BLYP predicts that the (11-20) surface of CrTi2ZrN4 (R3m) (7.6 Å film) has a total magnetic moment per atom of 0.3 μ_B/atom.
PBEsol gives the (110) surface of TiVC (I-42d) (7.3 Å film) a total magnetic moment per atom of 0.2 μ_B/atom.